{"compound": "LaSi2", "space_group": "I4_1/amd, no. 141", "system": "random distribution of lanthanum vacancies, 6.2 per 100 lattice sites, or 19% of the La sites", "method": "GGA-PBEsol", "remark": "from only two cells", "typical d_NN(La–La) [Å]": 4.00, "typical d_NN(La→Si) [Å]": 3.08, "typical d_NN(Si–Si) [Å]": 2.32}